Simulation summary

1. amorphous SiO2 with 4.1 OH per nm², band of the bend of OH bonded to Si (mixed with the Si-O stretch of OH bonded to Si; the 3rd highest in wavenumber of 3 such; 2 modes per cell) at the reacting site before the step O-H* + SiH3(NiPr2) → O-SiH3* + HNiPr2, 1.5 nm² cell: PBEsol (remark: not checked against measurements; one small patch, and a learned potential made the glass; less sure, as it couples to atoms that were held; rough, from few k-points) per-cell infrared absorption intensity summed over x and y in the surface plane 820 km/mol
2. otherwise H-passivated (110) surface of Si, band of the antisymmetric deformation of CH3 bonded to Si (2 modes per cell) at the reacting site after the step SiH3CH3(g) → SiH2CH3* + H* (at two bonded surface atoms (bare Si and bare Si)), supercell cross-section 1.3 nm²: PBEsol (remark: not checked against measurements; the product may have lower forms; rough, from few k-points) per-cell infrared absorption intensity summed over x and y in the surface plane 8.3 km/mol